We ran HSE06 on interstitial H adjacent to a Zn-on-Al substitution in alpha-aluminum oxide (charge -1, spin 1/2, about C3 symmetry, nucleus: Al with 6 O at 1.85 to 1.98 Å, 3.68 Å from the atom with the most spin, mean of 3 alike) (remark: this charge is never the stable one; the isotropic part lacks core polarization) and found that its a_iso(²⁷Al) is 5.41 MHz and its ²⁷Al dipolar hyperfine coupling b (A∥ = a_iso + 2b) is 0.66 MHz.